Calculated properties

Calculations on Pt₃Pd₄Mn₂ (C2/m) with DFT (r2SCAN) yield a mean net atomic charge of Mn from Bader analysis of 1.04 e, a mean net atomic charge of Pd from Bader analysis of -0.17 e and a mean net atomic charge of Pt from Bader analysis of -0.46 e. Calculations on AuCuO₂ (P6₃/mmc) with DFT (r2SCAN) yield a mean net atomic charge of Cu from Bader analysis of 1.39 e, a mean net atomic charge of Au from Bader analysis of 0.56 e and a mean net atomic charge of O from Bader analysis of -0.97 e. With DFT (r2SCAN), we obtain for YbZnSn (P63mc) a mean net atomic charge of Yb from Bader analysis of 1.30 e, a mean net atomic charge of Zn from Bader analysis of -0.31 e and a mean net atomic charge of Sn from Bader analysis of -0.99 e. With r²SCAN+rVV10, we obtain for PtBr (R-3m) a mean net atomic charge of Pt from Bader analysis of 0.22 e and a mean net atomic charge of Br from Bader analysis of -0.22 e.